Computed values

## SrSnO2 (P4mm)
r2SCAN+D3(BJ) results
formation energy: -2.19 eV/atom

## Sc3GaAl2N6 (Cm)
MACE-MPA-0 (machine-learned potential) results
formation energy: -1.38 eV/atom

## HfSiC<sub>2</sub> (R3m, no. 160)
PBEsol results
remark: doubtful: it includes the strain energy of another functional's geometry
formation energy: -0.01 eV/atom

## Hf<sub>2</sub>GeSiO<sub>8</sub> (I-4, no. 82)
PBEsol results
formation energy: -2.98 eV/atom